Calculated properties

1. rock salt-type AlN:Sr,Sn (8.33% Sr, 8.33% Sn, relative to all cations), cell and ions relaxed to zero stress, single Al<sub>40</sub>Sr<sub>4</sub>Sn<sub>4</sub>N<sub>48</sub> SQS cell: LDA (remark: the same calculation in r2SCAN+rVV10 missed its lab check) energy relative to the wurtzite phase 337.2 meV per formula unit
2. layered hexagonal (held flat) AlN with Nd on 4.17% of the cation sites, stress-free, one quasi-random Al46Nd2N48 cell: GGA-PBEsol (remark: not checked against measurements) energy relative to the wurtzite phase 210.7 meV per formula unit